Simulation summary

At the r²SCAN level, HgCdNb₂O₇ (#46) shows a density of 7.08 g/cm³, an energy above competing phases of 22 meV/atom and a cohesive energy of 5.30 eV/atom. At the r²SCAN+rVV10 level, Zn$_{6}$In$_{5}$GaAs$_{6}$Te$_{6}$ (No. 1) shows a density of 5.64 g/cm³, an energy above competing phases of 36 meV/atom and a cohesive energy of 2.91 eV/atom. At the r²SCAN level, molybdenum trioxide (MoO$_{3}$) (No. 19) shows a density of 3.97 g/cm³, an energy above competing phases of 123 meV/atom and a cohesive energy of 5.48 eV/atom. As measured, MoO3 (molybdite, Pnma) has a density of 4.72 g/cm³. As measured, MoO3 (orthorhombic, Pnma) has a cohesive energy of 2136 kJ/mol (atomization energy at 0 K). According to r²SCAN, Zr5Ir3Au7 (Imm2) has a density of 14.76 g/cm³, an energy above competing phases of 50 meV/atom, a cohesive energy of 5.59 eV/atom and a states at Fermi level of 0.42 per eV per atom. According to r²SCAN, RePt (Pmma) has a density of 21.41 g/cm³, a cohesive energy of 6.68 eV/atom and a states at Fermi level of 0.804 per eV per atom. According to r²SCAN, ZnBePN$_{3}$ (No. 33) has a density of 4.49 g/cm³ and a cohesive energy of 4.66 eV/atom. At the r²SCAN+U+rVV10 level, Tl$_{22}$Cu$_{8}$ScMoBr$_{48}$ (No. 2) shows a density of 6.42 g/cm³ and an energy above competing phases of 19 meV/atom. According to r²SCAN, V$_{2}$TeO$_{7}$ (No. 19) has a density of 3.46 g/cm³, an energy above competing phases of 14 meV/atom and a cohesive energy of 5.19 eV/atom. At the r²SCAN level, Mo$_{2}$IrPt (No. 51) shows a density of 16.11 g/cm³, an energy above competing phases of -14 meV/atom, a cohesive energy of 6.35 eV/atom and a states at Fermi level of 0.53 per eV per atom. At the r²SCAN+rVV10 level, CsBH4 (F-43m) shows a density of 2.58 g/cm³, an energy above competing phases of 8 meV/atom and a cohesive energy of 3.20 eV/atom. Experiment gives CsBH4 (Fm-3m) a density of 2.4 g/cm³. According to r²SCAN+rVV10, Mg3ZnIn8S16 (Pm) has a density of 4.26 g/cm³, an energy above competing phases of 7 meV/atom and a cohesive energy of 3.76 eV/atom. According to r²SCAN+rVV10, Li$_{2}$Mg$_{2}$Hg$_{3}$Al$_{2}$S$_{9}$ (No. 1) has a density of 4.21 g/cm³ and a cohesive energy of 3.53 eV/atom. At the r²SCAN level, NiPd4Pt8Al (Amm2) shows a density of 16.65 g/cm³, an energy above competing phases of 28 meV/atom, a cohesive energy of 5.24 eV/atom and a states at Fermi level of 1.03 per eV per atom. At the r²SCAN level, Hg3Ga2S6 (P21) shows a density of 5.89 g/cm³, an energy above competing phases of 26 meV/atom and a cohesive energy of 2.73 eV/atom. According to r²SCAN, Ba4Mo3O10 (I4/mmm) has a density of 6.81 g/cm³, an energy above competing phases of 2 meV/atom, a cohesive energy of 5.81 eV/atom and a states at Fermi level of 0.29 per eV per atom. At the r²SCANh level, CdGa$_{15}$As$_{15}$Po (No. 8) shows a density of 5.52 g/cm³ and an energy above competing phases of 57 meV/atom. At the r²SCAN+rVV10 level, PbCd2S3 (Pmn21) shows a density of 5.59 g/cm³, an energy above competing phases of 43 meV/atom and a cohesive energy of 3.20 eV/atom. At the r²SCAN+D4 level, ScBr$_{2}$ (No. 194) shows a density of 4.29 g/cm³ and an energy above competing phases of -5 meV/atom. According to rev-vdW-DF2, K$_{2}$GeAs$_{2}$ (No. 72) has a density of 3.26 g/cm³ and an energy above competing phases of -12 meV/atom. According to r²SCAN+rVV10, Nb$_{5}$Se$_{4}$ (No. 87) has a density of 7.69 g/cm³, an energy above competing phases of 1 meV/atom, a cohesive energy of 5.78 eV/atom and a states at Fermi level of 0.53 per eV per atom. At the r²SCAN level, Mg$_{3}$Nb$_{4}$O$_{12}$F$_{2}$ (No. 15) shows a density of 4.67 g/cm³, an energy above competing phases of 8 meV/atom and a cohesive energy of 6.28 eV/atom. According to r²SCAN, KLa$_{4}$Zn$_{2}$GeAsO$_{5}$ (No. 11) has a density of 5.76 g/cm³, an energy above competing phases of 24 meV/atom and a cohesive energy of 5.32 eV/atom. At the r²SCAN level, copper metavanadate (CuV$_{2}$O$_{6}$) (No. 60) shows a density of 4.89 g/cm³, an energy above competing phases of 34 meV/atom and a cohesive energy of 5.45 eV/atom. According to r²SCAN, KAgHfTe$_{2}$S (No. 62) has a density of 6.05 g/cm³, an energy above competing phases of -7 meV/atom and a cohesive energy of 4.05 eV/atom. At the r²SCAN level, NaTa$_{7}$Sn$_{2}$C$_{6}$ (No. 187) shows a density of 12.02 g/cm³, an energy above competing phases of 74 meV/atom, a cohesive energy of 7.35 eV/atom and a states at Fermi level of 0.33 per eV per atom. According to r²SCAN, Mg$_{5}$Ag$_{9}$ (No. 123) has a density of 7.31 g/cm³, an energy above competing phases of 15 meV/atom, a cohesive energy of 2.61 eV/atom and a states at Fermi level of 0.30 per eV per atom. At the r²SCAN level, ScH$_{2}$I (No. 164) shows a density of 4.59 g/cm³, an energy above competing phases of 65 meV/atom and a cohesive energy of 3.31 eV/atom. According to r²SCAN+rVV10, CsCu$_{15}$Sn$_{16}$ (No. 164) has a density of 7.79 g/cm³, an energy above competing phases of 35 meV/atom, a cohesive energy of 3.71 eV/atom and a states at Fermi level of 0.32 per eV per atom. At the r²SCAN+rVV10 level, ordered CsSe$_{0.5}$S$_{0.5}$ (No. 14) shows a density of 3.97 g/cm³, an energy above competing phases of 39 meV/atom and a cohesive energy of 2.96 eV/atom. According to r²SCAN, Cs$_{2}$Cu$_{3}$Se$_{4}$ (No. 69) has a density of 4.88 g/cm³, an energy above competing phases of 104 meV/atom and a cohesive energy of 3.16 eV/atom. At the r²SCAN+rVV10 level, TiSi$_{7}$C$_{8}$ (No. 216) shows a density of 3.32 g/cm³, an energy above competing phases of 158 meV/atom and a cohesive energy of 6.52 eV/atom. According to r²SCAN, InAlO$_{3}$ (No. 194) has a density of 5.80 g/cm³, an energy above competing phases of 32 meV/atom and a cohesive energy of 5.45 eV/atom.